compound & symmetry & system & method & remark & result \\
\hline
Hg3Zn2S3Se2 & R3m & - & revTPSS & doubtful: the gap is so narrow that the bands may be inverted & direction-averaged hole mass m$_{h}$ (harmonic mean) 0.078 m_0 \\
MoPt & P-6m2 & -3% biaxial strain in the (0001) plane & GGA-PBEsol & doubtful: differences from other cells or methods may come from unequal k-meshes, smearings or other settings; without LO-TO splitting & maximum zone-center phonon frequency (no LO-TO splitting) 212 cm⁻¹ \\
CuGdO$_{4}$Y & Cmcm, no. 63 & - & GGA-PBEsol & - & density of states within about 0.4 eV of the Fermi energy 0.126 states/eV per atom; electron spin polarization in an energy window around E$_{F}$ 12.27 %; maximum spin magnetic moment on a single atom 6.767 μ_B \\
Cr$_{3}$MnSe$_{4}$ & P2/m, no. 10 & +3.6% uniaxial strain parallel to [100] & RPBE & - & computed bandgap 0.0 eV \\